Calculated properties

r2SCAN+rVV10 run on C8H16N2O2S2 [P21/c] finished: electron effective mass along b = 1.7 mₑ, electron mass parallel to the a-axis = 6.9 mₑ
r²SCAN run on BaCuIrO6 [C2] finished: conduction-band effective mass at 3° from the a axis = 5.2 mₑ, electron effective mass along b = 7.5 mₑ, electron effective mass at 3° from c* = 10 mₑ